{"compound": "TiSi2(001) (C54, bare) vs. SiO2 (amorphous, 4.1 OH/nm²)", "system": "initial uptake of tricarbonyl(trimethylenemethane)ruthenium after the inhibitor butanal (100 Pa; a layer with a one-molecule gap in each cell wherever it stays), precursor supplied at 10 Pa", "method": "transition-state theory on optB88-vdW//r2SCAN+rVV10 (no better than guessing on published processes)", "remark": "r2SCAN+rVV10 missed its lab check on sticking probabilities; first steps on ideal surfaces, not a film's selectivity; one patch of a glass that a learned potential made; the reference surface relaxed to a lower form; the slab has a lower form; this approach missed its lab check on selectivity; uptake on TiSi2(001) may be too low", "log₁₀ of the uptake-rate ratio of TiSi2(001) to SiO2 at 150 °C": -12.4}